Calculated properties

Crystal	Space group	Method	Remark	net magnetization [μB per atom]
Ba4Ni21Ga11	Pmm2	DFT (r2SCAN)	the magnetic order is undecided	0.05
Fe2IrAl2	I4/mmm	DFT (r2SCAN)	-	0.94
W<sub>6</sub>O<sub>17</sub>	P2/m, no. 10	DFT (r2SCAN)	-	0.00
Al<sub>4</sub>Hf<sub>2</sub>C<sub>5</sub>	R-3m, no. 166	DFT (r2SCAN)	-	0.00
Ti2Au3N	P-3m1	DFT (r2SCAN)	-	0.00
HfMn<sub>7</sub>Ag<sub>8</sub>F<sub>48</sub>	P-1, no. 2	r²SCAN+U	-	0.20
Al<sub>4</sub>La<sub>3</sub>BaO<sub>12</sub>	Im-3m, no. 229	DFT (r2SCAN)	the magnetic order is undecided	0.05
Be<sub>17</sub>Mg<sub>2</sub>	R-3m, no. 166	DFT (r2SCAN)	-	0.00
Hf<sub>17</sub>Ge<sub>18</sub>	P2<sub>1</sub>, no. 4	DFT-PBEsol	-	0.00
Hg<sub>2</sub>AgPt<sub>2</sub>	R-3m, no. 166	DFT-PBEsol	-	0.00
MoSnBe<sub>3</sub>Ag<sub>6</sub>SiTe<sub>12</sub>	Cm, no. 8	r²SCAN+rVV10	the magnetic order is undecided	0.08
triclinic InPSe2S2	P1, #1	HSE06+D3	-	0.00
GeOF<sub>2</sub>	Pnnm, no. 58	r²SCAN+rVV10	-	0.00
Cu<sub>2</sub>Ta<sub>2</sub>CS<sub>2</sub>	P-3m1, no. 164	DFT (r2SCAN)	-	0.00
MoCaBa<sub>2</sub>O<sub>6</sub>	I4/m, no. 87	DFT (r2SCAN)	-	0.00
Na<sub>2</sub>Sr<sub>3</sub>O<sub>8</sub>	P-1, no. 2	hybrid DFT (HSE06)	-	0.00
ZnAu<sub>6</sub>Ni	Fm-3m, no. 225	DFT (r2SCAN)	-	0.04
La2S3	Pnma	DFT (r2SCAN)	-	0.00
Ti3Ta3Ru8Sn2	Pm-3m	r²SCAN+rVV10	the magnetic order is undecided	0.05
ScBaSi	P4/nmm, no. 129	r²SCAN+rVV10	-	0.26
Pb<sub>2</sub>TeF<sub>2</sub>	I4/mmm, no. 139	r²SCAN+rVV10	-	0.00
In<sub>31</sub>MnAs<sub>31</sub>Se	R3m, no. 160	r²SCAN+rVV10	-	0.00
InGaTe2	P-6m2	optB86b-vdW	-	0.00
AlAgV	P4/nmm, no. 129	DFT (r2SCAN)	-	0.00